Simulation summary

- In2 Ir2 Sr1 in I4/mmm, Cd_{In}, 1/10 substitution: r2SCAN+SOC (remark: doubtful: it includes the strain energy of another functional's geometry) substitution energy 0.63 eV
- Se4 V5 in I4/m, Sb_{V} (12-fold site), 1/15 substitution: r2SCAN+SOC (remark: doubtful: it includes the strain energy of another functional's geometry) substitution energy 3.34 eV
- Ba5 Cr1 N5 in C2/m, Si_{N} (site 1 of 3), 1/20 substitution: r²SCAN substitution energy 2.43 eV
- Ag7 Pd2 in P6̄2m, Cd_{Ag} (13-fold site), 1/21 substitution: HSE06 (remark: doubtful) substitution energy -0.57 eV
- Cu2 Hg1 Se4 Si1 in Pmn2₁, Sb_{Hg}, 1/4 substitution: r2SCAN+SOC (remark: doubtful: it includes the strain energy of another functional's geometry) substitution energy 1.72 eV
- chalcopyrite silver aluminum telluride, Ga_{Al}, 1/8 substitution: LDA substitution energy 0.40 eV
- A15 Nb$_{3}$Ir, Bi substituting for Ir, 1 of 8 replaced: r2SCAN+SOC substitution energy 2.88 eV
- osmium tetrabromide (OsBr₄) in Cmmm, Fe_{Os}, 1/6 substitution: HSE06 (remark: doubtful: it includes the strain energy of another functional's geometry) substitution energy -1.09 eV